First-principles data

monoclinic In(SeH)Se [Cc, no. 9] / DFT-r2SCAN / density: 4.51 g/cm³ / energy above competing phases: 22 meV/atom / cohesive energy: 2.86 eV/atom